Simulation summary

[rev-vdW-DF2//r2SCAN+rVV10] GeCl4 on Si(100)-(2×1) with each dimer atom capped by a single H, coverage 0.85 per nm², reacted: split into GeCl3 (on Si) and Cl (on Si), 1 Ge-Cl bond opened (remark: not checked against measurements; other products may be lower): reactive adsorption energy from the gas (negative if exothermic) = -0.84 eV
[RPBE-D3//r2SCAN+rVV10] acetylacetone (enol) adsorbed on hydroxylated hexagonal La2O3(0001), with 10.0 OH per nm², coverage 0.83 per nm², reacted: split into C5H7O2 (on La) and H (on O), 1 O-H bond opened (remark: not checked against measurements; one of several forms of this termination; the surface is metastable, as it has a lower form; other products may be lower): reactive adsorption energy from the gas (negative if exothermic) = -1.47 eV
[r2SCAN+rVV10] trimethylindium (TMI) on pristine GaN(10-10), coverage 1.01 per nm², reacted: split into InCH3 (on Ga and N), CH3 (on N) and CH3 (on Ga), 2 In-C bonds opened (remark: not checked against measurements; other products may be lower): reactive adsorption energy from the gas (negative if exothermic) = -3.51 eV
[r2SCAN+rVV10] XeF2 adsorbed on bare θ-TaN(0001), ending in Ta, coverage 1.12 per nm², reacted: split into Xe (on Ta) and 2 × F (on Ta), 2 Xe-F bonds opened (remark: this method missed its lab check; the surface is metastable, as it has a lower form): reactive adsorption energy from the gas (negative if exothermic) = -9.38 eV